At the r²SCAN+rVV10 with HSE06 band edges level, Fm3̄m CaF₂(111) deposited on C2/c LuNbO₄(010) shows a valence band step from the substrate to the film of -1.94 eV and a conduction band step from the substrate to the film of 2.35 eV. According to r²SCAN+rVV10 with HSE06 band edges, Fm3̄m BaO(100) deposited on Aem2 Bi₂TeO₅(100) has a valence band step from the substrate to the film of 0.427 eV and a conduction band step from the substrate to the film of 0.567 eV. According to r²SCAN+rVV10 with HSE06 band edges, I4₁/a CaWO₄(112) deposited on P1̄ Ca₂V₂O₇(101) has a valence band step from the substrate to the film of -0.449 eV and a conduction band step from the substrate to the film of 0.622 eV. According to r²SCAN+rVV10 with HSE06 band edges, R3̄c AlF₃(011̄2) deposited on Pbcn MgNb₂O₆(010) has a valence band step from the substrate to the film of -3.87 eV and a conduction band step from the substrate to the film of 1.70 eV. At the r²SCAN+rVV10 with HSE06 band edges level, Cmcm NaAlF₄(010) deposited on C2/c BiO₂(100) shows a valence band step from the substrate to the film of -2.65 eV and a conduction band step from the substrate to the film of 4.33 eV. At the r²SCAN+rVV10 with HSE06 band edges level, Fm3̄m KCl(100) deposited on I4̄2d CuAlTe₂(001), lattice match 3 shows a valence band step from the substrate to the film of -1.25 eV and a conduction band step from the substrate to the film of 3.23 eV. At the r²SCAN+rVV10 with HSE06 band edges level, P2₁/c Ca₃WO₆(001) deposited on Fd3̄m Si(110) shows a valence band step from the substrate to the film of -3.47 eV and a conduction band step from the substrate to the film of 0.0362 eV. According to r²SCAN+rVV10 with HSE06 band edges, Fm3̄m CsF(100) deposited on Pm3̄m SrTiO₃(100) has a valence band step from the substrate to the film of -1.85 eV and a conduction band step from the substrate to the film of 2.16 eV.